DFT results

Formula & Case & Functional & Remark & Activation barrier with respect to the separately adsorbed reactants [eV] \\
\hline
reaction Ru(EtCp)(dmpd)* + H* → Ru(dmpd)* + EtCpH* on Ru(10-15) & EtCpH: 1-ethylcyclopentadiene, dmpd: 2,4-dimethylpentadienyl & RPBE//rev-vdW-DF2 & the path may rise further; the barrier may be far too high, as the path may not begin at the reactant's lowest pose; only an estimate, as no saddle converged & 2.04 \\
reaction Mo(PhEt)2* + O* → Mo(PhEt)* + cyclo[C(CH2CH3)(O)CHCHCHCHCH]* on Mo(110) precovered with 4.6 O per nm² & 1.75 nm² cell, PhEt: ethylbenzene & RPBE//rev-vdW-DF2 & only an estimate, as no saddle converged & 1.35 \\